DFT results

* the gas-phase dissociative ionization e⁻ + CF3Cl → CF3⁺ + Cl + 2 e⁻: r²SCAN-D4//ωB97X-D3(BJ) thermochemical reaction threshold ΔE(0 K) 12.70 eV
* gas-phase dissociative electron attachment e⁻ + Si(CH2tBu)(OMe)3 → Si(CH2tBu)(OMe)2⁻ + OCH3: r²SCAN-D4//ωB97X-D3(BJ) (remark: not checked against measurements) thermochemical reaction threshold ΔE(0 K) 3.82 eV
* the gas-phase ion-pair formation e⁻ + MoCl2(NH2) → MoCl2⁺ + NH2⁻ + e⁻: r²SCAN-D4//ωB97X-D3(BJ) (remark: not checked against measurements) thermochemical reaction threshold ΔE(0 K) 11.57 eV
* electron-impact ion-pair formation from gas-phase NbBr3 giving NbBr2⁺ and Br⁻: B2GP-PLYP-D3(BJ)//ωB97X-D3(BJ) (remark: not checked against measurements) thermochemical reaction threshold ΔE(0 K) 8.32 eV
* gas-phase ion-pair formation e⁻ + MoCl3(NEtMe) → MoCl3⁻ + NEtMe⁺ (rearranged) + e⁻: PBE0-D3(BJ)//ωB97X-D3(BJ) (remark: not checked against measurements) thermochemical reaction threshold ΔE(0 K) 5.72 eV
* gas-phase dissociative ionization e⁻ + Te(SiMe3)Cl → TeCl + SiMe3⁺ + 2 e⁻: r²SCAN-D4//ωB97X-D3(BJ) (remark: not checked against measurements) thermochemical reaction threshold ΔE(0 K) 9.01 eV
* electron-impact ion-pair formation from gas-phase SFCl giving SF⁺ and Cl⁻: PBE0-D3(BJ)//ωB97X-D3(BJ) (remark: not checked against measurements) thermochemical reaction threshold ΔE(0 K) 9.41 eV
* gas-phase ion-pair formation e⁻ + IMe → C5H7N2⁺ (SMILES [CH2]n1[c-][n+](C)cc1) + H⁻ + e⁻, parent molecule: 1,3-dimethylimidazol-2-ylidene: B2GP-PLYP-D3(BJ)//ωB97X-D3(BJ) (remark: not checked against measurements) thermochemical reaction threshold ΔE(0 K) 10.20 eV
* the gas-phase dissociative electron attachment e⁻ + MoF5(OH) → MoF4(OH)⁻ + F: r²SCAN-D4//ωB97X-D3(BJ) (remark: not checked against measurements) thermochemical reaction threshold ΔE(0 K) 1.36 eV
* gas-phase dissociative electron attachment e⁻ + CoCl2(NMe3) → CoCl(NMe3) + Cl⁻: ωB97M-V//ωB97X-D3(BJ) (remark: not checked against measurements) thermochemical reaction threshold ΔE(0 K) 0.19 eV
* gas-phase dissociative electron attachment e⁻ + Ta(O)Me → TaO + CH3⁻: CCSD(T)//ωB97X-D3(BJ) (remark: not checked against measurements) thermochemical reaction threshold ΔE(0 K) 2.43 eV
* the gas-phase dissociative ionization e⁻ + GaCl2(NH2) → GaCl2 + NH2⁺ + 2 e⁻: B2GP-PLYP-D3(BJ)//ωB97X-D3(BJ) (remark: not checked against measurements) thermochemical reaction threshold ΔE(0 K) 14.77 eV
* gas-phase dissociative electron attachment e⁻ + Si(allyl)H3 → SiH3⁻ + allyl: ωB97M-V//ωB97X-D3(BJ) (remark: not checked against measurements) thermochemical reaction threshold ΔE(0 K) 1.65 eV
* gas-phase dissociative ionization e⁻ + SnH(OMe)2 → SnH(OMe) + OCH3⁺ (rearranged) + 2 e⁻: B2GP-PLYP-D3(BJ)//ωB97X-D3(BJ) (remark: not checked against measurements) thermochemical reaction threshold ΔE(0 K) 8.92 eV
* the gas-phase dissociative ionization e⁻ + ZrI4 → ZrI3⁺ + I + 2 e⁻: ωB97M-V//ωB97X-D3(BJ) (remark: not checked against measurements; includes a large, rough spin-orbit shift) thermochemical reaction threshold ΔE(0 K) 10.76 eV
* electron-impact ion-pair formation from gas-phase MgClI giving MgCl⁺ and I⁻: ωB97M-V//ωB97X-D3(BJ) (remark: not checked against measurements) thermochemical reaction threshold ΔE(0 K) 8.08 eV
* gas-phase dissociative electron attachment e⁻ + Ge(O)Me2 → GeMe2⁻ + O: r²SCAN-D4//ωB97X-D3(BJ) (remark: not checked against measurements) thermochemical reaction threshold ΔE(0 K) 4.24 eV
* gas-phase dissociative ionization e⁻ + NbMe5 → NbMe4⁺ + CH3 + 2 e⁻: B2GP-PLYP-D3(BJ)//ωB97X-D3(BJ) (remark: not checked against measurements) thermochemical reaction threshold ΔE(0 K) 8.04 eV
* dissociative attachment process e + NbO2Br → O⁻ + NbOBr in the gas phase: PBE0-D3(BJ)//ωB97X-D3(BJ) (remark: not checked against measurements) thermochemical reaction threshold ΔE(0 K) 5.14 eV
* electron-impact ion-pair formation from gas-phase SOF giving SO⁺ and F⁻: CCSD(T)//ωB97X-D3(BJ) (remark: not checked against measurements) thermochemical reaction threshold ΔE(0 K) 10.51 eV
* dissociative electron attachment to gas-phase SiH3SiH yielding Si(SiH3)⁻ + H: B2GP-PLYP-D3(BJ)//ωB97X-D3(BJ) (remark: not checked against measurements) thermochemical reaction threshold ΔE(0 K) 1.43 eV
* gas-phase ion-pair formation e⁻ + GeMe2(NMe2) → GeMe2⁺ + NMe2⁻ + e⁻: ωB97M-V//ωB97X-D3(BJ) (remark: not checked against measurements) thermochemical reaction threshold ΔE(0 K) 9.31 eV
* gas-phase dissociative electron attachment e⁻ + InMe(NMe2) → InMe⁻ + NMe2: CCSD(T)//ωB97X-D3(BJ) (remark: not checked against measurements) thermochemical reaction threshold ΔE(0 K) 0.93 eV
* gas-phase dissociative ionization e⁻ + Cu(NEt2) → Cu + NEt2⁺ (rearranged) + 2 e⁻: ωB97M-V//ωB97X-D3(BJ) (remark: not checked against measurements) thermochemical reaction threshold ΔE(0 K) 7.06 eV
* gas-phase ion-pair formation e⁻ + PCl2(OSiMe3) → PCl(OSiMe3)⁺ + Cl⁻ + e⁻: ωB97M-V//ωB97X-D3(BJ) (remark: not checked against measurements) thermochemical reaction threshold ΔE(0 K) 6.99 eV
* ionizing electron–Sb(NH2)2 collision in the gas phase that yields the Sb(NH2) cation, a neutral NH2 fragment and 2 free electrons: ωB97M-V//ωB97X-D3(BJ) (remark: not checked against measurements) thermochemical reaction threshold ΔE(0 K) 9.93 eV
* gas-phase ion-pair formation e⁻ + SiMe(NMe2)2 → Si(NMe2)2⁺ + CH3⁻ + e⁻: ωB97M-V//ωB97X-D3(BJ) (remark: not checked against measurements) thermochemical reaction threshold ΔE(0 K) 9.15 eV
* gas-phase dissociative ionization e⁻ + CMe → C + CH3⁺ + 2 e⁻: CCSD(T)//ωB97X-D3(BJ) (remark: not checked against measurements) thermochemical reaction threshold ΔE(0 K) 13.42 eV
* the gas-phase dissociative ionization e⁻ + RuOCl4 → RuOCl3 + Cl⁺ + 2 e⁻: B2GP-PLYP-D3(BJ)//ωB97X-D3(BJ) (remark: not checked against measurements) thermochemical reaction threshold ΔE(0 K) 14.77 eV
* gas-phase dissociative ionization e⁻ + dmamp → (CH3)2NCH2C(CH3)2 + O⁺ + 2 e⁻, parent molecule: 1-dimethylamino-2-methyl-2-propoxyl radical: B2GP-PLYP-D3(BJ)//ωB97X-D3(BJ) (remark: not checked against measurements) thermochemical reaction threshold ΔE(0 K) 17.37 eV
* gas-phase dissociative electron attachment e⁻ + Si(SiMe3)F2 → SiF2 + SiMe3⁻: ωB97M-V//ωB97X-D3(BJ) (remark: not checked against measurements) thermochemical reaction threshold ΔE(0 K) 0.35 eV
* ionizing collision of an electron with a free OsOCl2 molecule producing OsOCl + Cl⁺ + 2e: CCSD(T)//ωB97X-D3(BJ) (remark: not checked against measurements; some of this molecule's thresholds have a large triples correction; includes a large, rough spin-orbit shift) thermochemical reaction threshold ΔE(0 K) 16.57 eV